Computed values

amorphous Hf2Si2O5N2 network, reaction Hf-O + NH3 → Hf-NH2 + H-O of one molecule with one Hf-O bond, at one 2.24 Å bond picked for a low transition state, with the attacked Hf bonded to 6 O, and the leaving O to 1 Si and 2 Hf at angles of 98° and 142° to the bond / transition-state theory on r2SCAN+rVV10 (remark: not checked against measurements; a learned potential made the glass; other bonds change too; may be several orders of magnitude too high; the search is unsure in glasses with a metal; includes a lasting rearrangement of the glass; no tunnelling or back reaction) / log10 of the reaction rate per bond in s⁻¹ at 25 °C, in equilibrium with the gas at 1 bar: 9.6